PBEsol gives Zr3Ru2Ir in P4/mmm a C33 of 308.2 GPa, a C44 of 66.15 GPa, a highest zone-center phonon frequency of the computed cell of 233.0 cm⁻¹, a νH of 0.348, an aggregate compressional wave velocity VP of 5.207 km s⁻¹ and a transverse wave speed cT in a polycrystalline solid of 2.514 km s⁻¹.
PBEsol predicts that GeZr2 in I4/mcm has a C33 of 243.5 GPa, a C44 of 110.2 GPa, a highest zone-center phonon frequency of the computed cell of 267.7 cm⁻¹, a νH of 0.218, an aggregate compressional wave velocity VP of 5.862 km s⁻¹ and a transverse wave speed cT in a polycrystalline solid of 3.520 km s⁻¹.
vdW-DF-C09 predicts that KBaSb in P63/mmc has a C33 of 56.18 GPa, a C44 of 17.04 GPa, a νH of 0.258, an aggregate compressional wave velocity VP of 3.300 km s⁻¹, a transverse wave speed cT in a polycrystalline solid of 1.886 km s⁻¹ and a Debye temperature from elastic constants of 186.7 K.
r2SCAN gives MgPt2Ta in P4/mmm a C33 of 245.8 GPa, a C44 of 118.4 GPa, a νH of 0.276, an aggregate compressional wave velocity VP of 4.423 km s⁻¹, a transverse wave speed cT in a polycrystalline solid of 2.460 km s⁻¹ and a Debye temperature from elastic constants of 324.7 K.
PBEsol predicts that Al2InY in P4/mmm has a C33 of 139.6 GPa, a C44 of 50.89 GPa, a νH of 0.224, an aggregate compressional wave velocity VP of 5.175 km s⁻¹, a transverse wave speed cT in a polycrystalline solid of 3.088 km s⁻¹ and a Debye temperature from elastic constants of 372.3 K.
PBEsol gives Nb2Ir2SiGe in P-6m2 a C33 of 431.9 GPa, a C44 of 102.8 GPa, a highest zone-center phonon frequency of the computed cell of 357.4 cm⁻¹, a νH of 0.312, an aggregate compressional wave velocity VP of 5.637 km s⁻¹ and a transverse wave speed cT in a polycrystalline solid of 2.944 km s⁻¹.
PBEsol predicts that CoMo2Rh in I4/mmm has a C33 of 466.3 GPa, a C44 of 182.0 GPa, a νH of 0.292, an aggregate compressional wave velocity VP of 6.578 km s⁻¹, a transverse wave speed cT in a polycrystalline solid of 3.563 km s⁻¹ and a Debye temperature from elastic constants of 498.1 K.
BEEF-vdW predicts that TiNbAl2 in P4/mmm (1 + 1 superlattice) has a C33 of 192.8 GPa, a C44 of 114.6 GPa, a νH of 0.282, an aggregate compressional wave velocity VP of 6.693 km s⁻¹, a transverse wave speed cT in a polycrystalline solid of 3.690 km s⁻¹ and a Debye temperature from elastic constants of 481.0 K.